DFT results

Q: What does DFT (r2SCAN) give for SrHgSi (No. 194) (+2.4% uniaxial strain along [0001], other dimensions held) (remark: without LO-TO splitting)?
A: The maximum zone-center phonon frequency (no LO-TO splitting) is 255 cm-1.

Q: What does CHGNet 0.3.0 (machine-learned potential) give for NbPt₂ (No. 71) (+3% uniaxial strain along [010], other dimensions held) (remark: doubtful: it relaxed to a cell whose proportions differ from the given one's by over 8%; without LO-TO splitting)?
A: The maximum zone-center phonon frequency (no LO-TO splitting) is 99 cm-1.

Task: estimate the DFT (r2SCAN) result for Ga₅NP₃As (No. 44) (remark: without LO-TO splitting).
Answer: maximum zone-center phonon frequency (no LO-TO splitting) 465 cm-1

Q: What does DFT (PBEsol) give for ZrTaFeAl₃ (No. 160) (remark: without LO-TO splitting)?
A: The maximum zone-center phonon frequency (no LO-TO splitting) is 518 cm-1.

Q: What does DFT (PBEsol) give for CsNaAg₂Se₂ (No. 164) (remark: without LO-TO splitting)?
A: The maximum zone-center phonon frequency (no LO-TO splitting) is 170 cm-1.

Task: estimate the DFT (r2SCAN) result for A15 Cr₃Si (remark: without LO-TO splitting).
Answer: maximum zone-center phonon frequency (no LO-TO splitting) 430 cm-1

Task: estimate the DFT (PBEsol) result for TaMo₈ (No. 139) (+1.5% shear strain between [001] and [100]) (remark: without LO-TO splitting).
Answer: maximum zone-center phonon frequency (no LO-TO splitting) 275 cm-1

Task: estimate the DFT (r2SCAN) result for Cd2Zn3SSe4 (R3m) (-4.5% biaxial strain in the (11-20) plane) (remark: without LO-TO splitting).
Answer: maximum zone-center phonon frequency (no LO-TO splitting) 338 cm-1